First-principles data

Within HSE, La2Te2S (Cmc2_1, #36) is found to have a formation energy of -2.04 eV atom⁻¹. Pb9TiO11 (P4) was studied in r2SCAN+rVV10, where its formation energy equals -1.52 eV atom⁻¹. Within r2SCAN+rVV10, the potassium sodium arsenide K2NaAs (P6_3/mmc, #194) is found to have a formation energy of -0.52 eV atom⁻¹. monoclinic lithium metaborate was studied in r²SCAN, where its formation energy equals -2.55 eV atom⁻¹. In experiments on LiBO2 (P21/c), the formation enthalpy is -1018 kJ/mol (monoclinic). Sr3AlSb3 (Cmce) was studied in r²SCAN, where its formation energy equals -1.08 eV atom⁻¹. chalcopyrite cadmium silicon arsenide was studied in r²SCAN, where its formation energy equals -0.20 eV atom⁻¹. In the lab, CdSiAs2 (I-42d) shows a formation enthalpy of -74.5 kJ/mol. Mn17Fe12 intermetallic (I-43m, #217) was studied in r²SCAN, where its formation energy equals 0.11 eV atom⁻¹. Within r²SCAN, zinc cyanamide (I-42d, #122) is found to have a formation energy of -0.15 eV atom⁻¹. SnGe2Si (I-42d, #122) was studied in r²SCAN, where its formation energy equals 0.04 eV atom⁻¹. AlCuGeSe4 (I-4, #82) was studied in r2SCAN+rVV10, where its formation energy equals -0.56 eV atom⁻¹. Within r2SCAN+rVV10, the indium aluminum antimonide InAlSb2 (P-4m2, #115) is found to have a formation energy of -0.21 eV atom⁻¹. the calcium tin oxide Ca3Sn2O7 (Cmc2_1, #36) was studied in HSE, where its formation energy equals -2.41 eV atom⁻¹. Within r²SCAN, PdF2-type magnesium fluoride is found to have a formation energy of -3.78 eV atom⁻¹. When MgF2 (sellaite, P42/mnm) is measured, the formation enthalpy is -1124.2 kJ/mol (298.15 K). Within r²SCAN, Hf2TcZn intermetallic (Fm-3m, #225) is found to have a formation energy of -0.39 eV atom⁻¹. BaIn6 intermetallic (Cmmm, #65) was studied in r²SCAN, where its formation energy equals -0.31 eV atom⁻¹. the potassium sodium beryllium oxide K2Na4Be2O5 (P4_2/mnm, #136) was studied in r²SCAN, where its formation energy equals -1.93 eV atom⁻¹. ScKSiO4 (P31c, #159) was studied in r²SCAN, where its formation energy equals -3.10 eV atom⁻¹. BaSi2-type barium digermanide was studied in r2SCANh, where its formation energy equals -0.64 eV atom⁻¹. Within r²SCAN, the calcium nickel hydride Ca3Ni2H9 (P-3m1, #164) is found to have a formation energy of -0.53 eV atom⁻¹. sodium ditungstate (Cmc2_1, #36) was studied in r²SCAN, where its formation energy equals -2.33 eV atom⁻¹. As measured, Na2W2O7 (Cmce) has a formation enthalpy of -2401 kJ/mol, or -2.262 eV/atom. Within r2SCAN+rVV10, C3H5NS2 (P-1, #2) is found to have a formation energy of -0.08 eV atom⁻¹. Fe2Co3Al intermetallic (Cmmm, #65) was studied in r²SCAN, where its formation energy equals -0.32 eV atom⁻¹. the calcium manganese tin oxide CaMn2SnO6 (P4_2/n, #86) was studied in r2SCAN+U, where its formation energy equals -2.25 eV atom⁻¹. SiN2 (Pa-3) was studied in r²SCAN, where its formation energy equals -0.63 eV atom⁻¹.